We ran r2SCAN+rVV10 on triclinic Cl2 Hg3 O1 (space group P-1) and found that its EFG V_zz (O) is 10.1 ×10²¹ V/m², its O quadrupolar asymmetry parameter η_Q is 0.87, its O quadrupolar coupling constant C_Q (absolute value) is 6.25 MHz and its highest O NQR frequency is 1.69 MHz.
When tetragonal B1 Ir2 La1 Zn2 (space group P4/mmm) is calculated with r2SCAN meta-GGA, the EFG V_zz (La) is -13.0 ×10²¹ V/m², the La quadrupolar asymmetry parameter η_Q is 0.00, the La quadrupolar coupling constant C_Q (absolute value) is 64.9 MHz, the highest La NQR frequency is 13.9 MHz, the EFG V_zz (Zn) is -5.01 ×10²¹ V/m² and the Zn quadrupolar asymmetry parameter η_Q is 0.00.
When monoclinic K2 Pa2 Se6 U1 (space group C2/m) is calculated with r2SCAN+rVV10, the EFG V_zz (K) is -1.17 ×10²¹ V/m², the K quadrupolar asymmetry parameter η_Q is 0.06, the K quadrupolar coupling constant C_Q (absolute value) is 1.71 MHz and the highest K NQR frequency is 0.855 MHz.
We ran r2SCAN meta-GGA on orthorhombic B3 Co1 Mn1 (space group Cmcm) and found that its EFG V_zz (Mn) is 1.93 ×10²¹ V/m², its Mn quadrupolar asymmetry parameter η_Q is 0.19, its Mn quadrupolar coupling constant C_Q (absolute value) is 15.4 MHz, its highest Mn NQR frequency is 4.59 MHz, its EFG V_zz (Co) is 1.12 ×10²¹ V/m² and its Co quadrupolar asymmetry parameter η_Q is 0.89.